Calculated properties

- Y-Pt-Ag compound Y5PtAg4 (P4/mmm, #123): DFT (r2SCAN) nearest neighbours (Y–Pt) 3.03 Å, nearest neighbours (Y–Ag) 3.12 Å
- TlTbIn2Cl6 (R3): r2SCAN+rVV10 nearest neighbours (Tb–Cl) 2.63 Å, nearest neighbours (In–Cl) 2.98 Å, nearest neighbours (Tl–Cl) 3.07 Å